Compound & Symmetry & System & Method & Remark & Result \\
\hline
Ge4Se3S & P-1 & interstitial Mo, an ordered alloy & r2SCAN+rVV10 with HSE06 band edges & a lower state may be missing; a further charge may be stable & highest stable charge q 3 e; lowest stable charge state -2 e \\
hydrogen-passivated Si₀.₅Ge₀.₅(100)-2×1 surface with a single H bonded to every dimer atom & - & etch step (*Ge)2(*SiH)Ge• + IF5(g) → (*Ge)2(*SiH)GeF + IF4(g) (the dangling bond taking F from IF5), simulation cell of 1.22 nm² & r2SCAN+rVV10 & its k-points omit Γ, so the gap may be too wide; one random arrangement of the alloy & calculated electronic gap of the starting thin slab model, counting surface states 0.89 eV; calculated E_gap (thin slab, incl. surface states, TS) 0.62 eV \\